[HSE06 + SOC] OsSbSe in P21/c: intrinsic thermopower along the most conductive direction at 900 K = 287 μV K⁻¹, thermoelectric power of the undoped crystal along its second-best conducting axis at 900 K = 35 μV K⁻¹, Seebeck coefficient α without doping (third most conductive axis, T = 900 K) = 58 μV K⁻¹
[r2SCAN + SOC] WO3 in P-421m: Seebeck coefficient at zero doping and T = 900 K = -569 μV K⁻¹